Computed values

SrAgAuSnS4 (space group C2)
functional: LDA
remark: doubtful: it includes the strain energy of another functional's geometry
formation energy: -0.76 eV/atom

BiGaIn₆ (space group P4/mmm), cadmium on the indium site (next to 4 Ga and 8 In), 1 of 24 replaced
functional: r2SCAN
density of states within about 0.4 eV of the Fermi energy: 0.418 states/eV per atom